## 4H-SiC in P63mc, Mg on Si's site next to Ti on Si's site, 4H polytype, charge -1, spin 1/2, on the quasi-cubic site of Si and the quasi-cubic site of Si, about C1 symmetry, nucleus: Ti with 4 C at 1.92 to 2.03 Å, part of the defect, 4.97 Å from the atom with the most spin
DD-PBE0 on HSE06 geometries results
remark: transition-metal guests' couplings missed their lab check; the orbital term is left out, and may be large
⁴⁷Ti anisotropic hyperfine coupling b (A∥ = a + 2b): 0.57 MHz

## rutile TiO2 in P42/mnm, W on Ti's site, charge 0, spin 1, about Cs symmetry, nucleus: Ti with 6 O at 1.88 to 2.01 Å, 2.89 Å from the atom with the most spin
hybrid DFT (HSE06) results
remark: hardly checked against measurements for such a metal; the orbital term is left out, and may be large
⁴⁷Ti anisotropic hyperfine coupling b (A∥ = a + 2b): -0.43 MHz